First-principles data

1. cubic Sr2SnTiO6 in Fm-3m, #225: r²SCAN ρ 5.718 g/cm³, nearest-neighbor distance averaged over all atoms 2.134 Å, unit-cell parameter a 7.982 Å, d_min(Sn–any atom) 2.039 Å
2. tetragonal CaMgNb2P4 in P4/mmm, #123: PBEsol (remark: doubtful) near-Fermi-level density of states (DOS, window half-width ≈ 0.2 eV) 0.353 states/eV per atom
3. orthorhombic Pt2Ge in Pnma, #62: WC near-Fermi-level density of states (DOS, window half-width ≈ 0.4 eV) 0.254 states/eV per atom
4. rhombohedral SiC3 in R3m, #160, +0.75% (0001) biaxial strain: GFN1-xTB (tight binding) elastic strain energy 1.699 meV/atom, half-trace of the in-plane stress tensor (compression negative) 4.309 GPa